Simulation summary

At the r2SCAN+rVV10 level, initially bare Si0.5Ge0.5(100), with buckled dimers (p(2×2)), after adsorbing 6.5 HCl per nm² (1.23 nm² supercell) (remark: a rebuilt layer, which a real surface needn't reach; from a provisional projection; one random arrangement of the alloy) shows a mean ICOHP of the intact back bonds to Ge, Si before the modification (surface Ge bonded to 1 H of the added atoms) of -4.64 eV and a mean ICOHP of the intact back bonds to Ge, Si after the modification (surface Ge bonded to 1 H of the added atoms) of -5.25 eV.